Computed values

compound & symmetry & method & atomic volume [Å³/atom] \\
\hline
tetragonal Hf$_8$Ga$_2$SiGe & P422 & SevenNet-0 (machine-learned potential) & 19.5 \\